DFT results

Within HSE06 on r2SCAN geometries, a Zn atom (bonded to 4 O at 1.91 to 2.06 Å) in a-InGaZnO₄ model prepared by cooling at 270 K/ps (defect-free quenched configuration #3) (remark: such values missed their lab check; a learned potential made the glass) is found to have a nuclear quadrupole coupling constant C_Q of ⁶⁷Zn of -19.6 MHz.